Simulation summary

Al$_{2}$Au$_{2}$Se$_{3}$Te (C2, monoclinic) (pressure: 2 GPa) was studied in r2SCAN, where its volume equals 25 Å^3/atom. Within HSE12s, Ge$_{2}$Mo$_{3}$SiTi$_{3}$ (P-62m, hexagonal) is found to have a volume of 15 Å^3/atom.